When the ZnSiN₂ (112̄0) surface (space group R3m) (9.2 Å thick) is calculated with PBEsol, the ionization energy is 5.45 eV.